First-principles data

According to r²SCAN, a (10-10)-oriented surface of Al1 Gd3 S7 Zn1 (P6$_3$, No. 173) (outermost layer a half-occupied layer of Zn, subsurface S, from the bulk band edges) has an electron affinity (EA) of 3.55 eV.
At the r²SCAN+rVV10 level, C$_{12}$H$_{12}$Br$_2$N$_2$Zn(01$\bar{1}$) surface (P$\bar{1}$, no. 2) (Br termination above H, H (out of 3 H), half a layer of C, C, ZnH (out of ZnCH$_2$), N, H, CBr, CH$_2$ (out of CH$_3$) and 2 C, from the bulk band edges) shows an electron affinity (EA) of 3.15 eV.
At the HSE level, the (11$\bar{2}$0) face of potassium hexafluoroarsenate(V) (R$\bar{3}$m, no. 166) (2 F termination above KAsF$_2$, from the bulk band edges) shows an electron affinity (EA) of 3.28 eV.
At the HSE level, Be$_2$GeSiAs$_4$(001) surface (I$\bar{4}$, no. 82) (half a layer of As termination above BeGe, from the bulk band edges) shows an electron affinity (EA) of 4.32 eV.
According to r²SCAN, the (11-20) surface of Mn2GaCr3Se8 (R-3m) (ending in half a plane of Se over half a plane of Cr, half a plane of Se and Mn2GaCrSe4, from the bulk band edges) has an electron affinity (EA) of 5.30 eV.
At the HSE level, KDy(SO$_4$)$_2$·H$_2$O(010) surface (P2$_1$/c, no. 14) (OH termination above OH and O, from the bulk band edges) (remark: 4f levels left out) shows an electron affinity (EA) of 1.21 eV.
At the r²SCAN+U level, the (10$\bar{1}$0) face of strontium manganese fluoride (SrMnF$_6$) (R$\bar{3}$m, no. 166) (F termination above 2 F and SrMn, from the bulk band edges) shows an electron affinity (EA) of 6.18 eV.
At the HSE level, ordered AlSb$_{0.25}$As$_{0.75}$(100) surface (P$\bar{4}$3m, no. 215) (half a layer of SbAs termination above 2 Al, from the bulk band edges) shows an electron affinity (EA) of 4.37 eV.
According to r²SCAN+U, TiMnSb$_2$O$_8$(130) surface (Cmmm, no. 65) (half a layer of Sb termination above 2 O, from the bulk band edges) has an electron affinity (EA) of 4.36 eV.
According to r²SCAN+rVV10, the (11-1) surface of Ba2GeAs2 (P21/c) (ending in As over Ba, from the bulk band edges) has an electron affinity (EA) of 2.42 eV.
At the HSE level, the (001) surface of ScPSe2S2 (P-1) (ending in S over Se, from the bulk band edges) shows an electron affinity (EA) of 4.46 eV.
According to r²SCAN, the (10$\bar{1}$) face of calcium lanthanum platinum oxide (CaLa$_2$PtO$_6$) (P2$_1$/c, no. 14) (O termination above O, O and La, from the bulk band edges) has an electron affinity (EA) of 2.01 eV.
According to r²SCAN+rVV10, Ga$_2$Ag$_2$TeSe$_3$(20$\bar{1}$) surface (C2, no. 5) (Se termination above Ga, from the bulk band edges) has an electron affinity (EA) of 4.72 eV.
According to HSE, K$_3$O$_3$N(310) surface (I4cm, no. 108) (O termination above half a layer of N and K, from the bulk band edges) has an electron affinity (EA) of 1.86 eV.
According to r²SCAN, beryllium ammonium phosphate(010) surface (Pna2$_1$, no. 33) (H termination above O, H and N, from the bulk band edges) has an electron affinity (EA) of 0.81 eV.
At the HSE level, aluminium phosphite(10$\bar{1}$1) surface (P6$_3$/m, no. 176) (H termination above O and AlPO, from the bulk band edges) shows an electron affinity (EA) of 0.46 eV.
According to HSE, wurtzite-stannite CdCu$_2$SiSe$_4$(120) surface (CuSe termination above CdSe and Se, from the bulk band edges) has an electron affinity (EA) of 3.86 eV.
At the HSE level, the (100) face of barium lanthanum telluride (BaLa$_2$Te$_4$) (Cmcm, no. 63) (BaLa$_2$Te$_4$ termination above BaLa$_2$Te$_4$, from the bulk band edges) shows an electron affinity (EA) of 4.19 eV.
According to r²SCAN+rVV10, C$_2$H$_5$KN$_3$O$_3$PS$_2$(010) surface (P$\bar{1}$, no. 2) (H termination above HO, from the bulk band edges) has an electron affinity (EA) of 1.87 eV.
According to HSE, CsHSi$_2$O$_5$(010) surface (Pnma, no. 62) (half a layer of O termination above half a layer of H, half a layer of O, Si, CsO, Si, 2 O, H, 2 O and Si, from the bulk band edges) has an electron affinity (EA) of 1.02 eV.
At the r²SCAN+rVV10 level, the (101) surface of AgMg2GaSe4 (I-42m) (ending in half a plane of Ag over Se, from the bulk band edges) shows an electron affinity (EA) of 3.98 eV.
According to HSE, X2-lutetium orthosilicate(20$\bar{1}$) surface (C2/c, no. 15) (O termination above O, from the bulk band edges) has an electron affinity (EA) of 1.38 eV.
At the r²SCAN level, the (011) surface of Ba6Mg7F26 (Immm) (ending in F over Mg, from the bulk band edges) shows an electron affinity (EA) of 0.27 eV.
According to r²SCAN, the (001) face of cobaltite (cobalt arsenide sulfide) (As termination above Co, from the bulk band edges) has an electron affinity (EA) of 4.54 eV.